{"compound": "F/H-terminated GaN(10-10) (F on every top Ga, H on every top N) with 4.1 HF nm⁻² adsorbed", "system": "0.99 nm² cell", "method": "r2SCAN+rVV10", "remark": "a rebuilt layer, which a real surface needn't reach; from a provisional projection", "baseline mean ICOHP per surviving Ga–N back bond, prior to modification, surface Ga that goes on to bond 1 added F [eV]": -5.58, "ICOHP_avg,after of retained Ga–N back bonds for surface Ga coordinated by 1 added F [eV]": -5.06}